Calculated properties

Compound & Method & First reactant's reacting Ni–Cl bond length [Å] & Ni-Cl Mayer BO (reacting bond, reactant 1) & q(Ni) (Hirshfeld, reactant 1) [e] & Separation between the Si and H atoms of the second reactant's reacting bond [Å] & BO_Mayer(Si–H) of the reacting bond in reactant 2 & Hirshfeld charge of the silicon atom in the second reactant [e] \\
\hline
the gas-phase ligand exchange NiCl2 + SiH(CH3)3 → NiHCl + SiCl(CH3)3 & ωB97X-D3(BJ) & 2.07 & 1.15 & 0.41 & 1.49 & 0.94 & 0.36 \\